First-principles data

[r2SCAN meta-GGA] α-Al2O3 (R-3c), C on O's site, charge +4, C relaxed off the site, like an interstitial beside a vacancy: off-center displacement of C = 1.38 Å
[ωB97M-V//ωB97X-D3(BJ)] dissociative electron attachment to gas-phase InF(NH2) producing InF⁻ and NH2 (remark: not checked against measurements): thermodynamic threshold energy at 0 K = 0.63 eV
[optB88-vdW//rev-vdW-DF2] Si2H6(ads) → 2 SiH3(ads) on Rh(111) with 4.0 preadsorbed Cl atoms per nm², slab cell with a surface area of 1.01 nm² (remark: the same calculation in rev-vdW-DF2 missed its lab check on clean surfaces' barriers; the path may rise further; any barrier to entering the layer is left out; only an estimate, as no saddle converged; further bonds break past the saddle): TS energy vs. gas-phase reactant = -0.69 eV
[GGA-PBEsol] aluminum arsenide, interstitial H atom (H_i), net charge -1 e: H–Al distance to the 2 nearest Al neighbors = 1.90 Å, radial force constant kr between H and each of its 2 nearest Al neighbours = 0.9 eV/Å², interatomic distance r(H–Al) to the 3rd through 4th closest Al atoms = 2.60 Å, spring constant for stretching between hydrogen and the 3rd to 4th closest aluminum atoms = -0.6 eV/Å², dNN(H–As) = 2.80 Å, bond-stretching force constant k between H and its nearest As neighbor = 1.4 eV/Å²
[HSE06 (partly with r²SCAN force constants) + T-matrix] 4H-silicon carbide, Zn at the C position (ZnC), 4H, hexagonal C site, charge state -1, 1 unpaired electron (remark: not checked against measurements; the defect's scattering is probably a little low; a weak resonance can come from the cell's size; leaves out scattering by the defect's spin or reorientation; rough, as its electronic state depends on the k-points): resonance frequency for phonon scattering = 2.7 THz
[r²SCAN on HSE06 geometries] alpha-quartz SiO2 (P3221), Zr on Si's site next to a vacancy of Si, charge -1, spin 1/2, about C1 symmetry, nucleus: Zr with 6 O at 1.96 to 2.42 Å, part of the defect, 2.42 Å from the atom with the most spin: CQ(⁹¹Zr) = -59.9 MHz, net unpaired spin inside the atomic Voronoi polyhedron = -0.005 electrons
[CCSD(T)//ωB97X-D3(BJ)] gaseous Rh(OH), name: hydroxorhodium (remark: not checked against measurements; not a one-electron transition, so may not be a spectrum's first strong band): E(neutral) − E(anion) with both at the neutral equilibrium geometry = 1.07 eV
[r²SCAN+rVV10] amorphous HfO2 with 6.7 OH per nm², (3-aminopropyl)triethoxysilane adsorbed, 1.19 nm² cell (remark: one patch of a glass that a learned potential made): change in the cell's dipole moment on adsorption (positive if its positive end points outward) = 0.74 e Å, zero-point energy correction to the adsorption energy = 0.13 eV, harmonic ΔS of adsorption at 250 °C and 1 bar = -252 J/(mol K)
[GGA-PBEsol] clean Si0.5Ge0.5(001)-2×1, band of the antisymmetric Si-H stretch of SiH3 bonded to Si (one mode per cell) at the reacting site after the step SiH4(g) → SiH3* + H* (at the two atoms of one dimer (bare Si and bare Si)), 2.5 nm² per periodic cell (remark: not checked against measurements; the product may have lower forms): infrared intensity per cell for polarization perpendicular to the surface = 1.3 km/mol
[HSE06 hybrid DFT] O vacancy near the interface of SiO2 on the polar faces of 4H-SiC, 0.9 Å deep in amorphous SiO2 measured from interface 1, SiO2 on the (0001) Si face of 4H-SiC, site bonded to 2 Si atoms (remark: one site in one model; this method missed its lab check): U_eff = E(q+1) + E(q−1) − 2E(q) at q = +1 = -1.19 eV
[B2GP-PLYP-D3(BJ)//ωB97X-D3(BJ)] gas-phase dissociative ionization e⁻ + NEt → H2CN + CH3⁺ + 2 e⁻, parent molecule: ethylnitrene (remark: not checked against measurements): thermodynamic threshold energy at 0 K = 10.69 eV
[vdW-DF-cx] bcc Mo(110) / one sheet of graphene / CsCl-type NiAl(110) junction, listed bottom to top, matched 19:26:12 in surface cells, largest strain 2.5%, twist angles 5° then 8° between close-packed rows of neighbouring layers, using the sheet's zigzag rows (remark: the same calculation in r2SCAN missed its lab check; an idealized interface): work of adhesion (between the lower Mo and the graphene) = 1.43 J/m², work of adhesion (between the graphene and the upper NiAl) = 0.51 J/m²